B3LYP-D4/C-PCM with 12 explicit outer waters run on [CeF3(OH)(H2O)3] in water, PBPY-7, singlet finished: d_avg(Ce–F) = 2.174 Å, mean cerium–oxygen distance for coordinated OH⁻ = 2.194 Å, average Ce–O distance to the coordinated water molecules = 2.507 Å, number of H-bonds donated by the solute to the outer waters = 7, number of H-bonds accepted by the solute from the outer waters = 4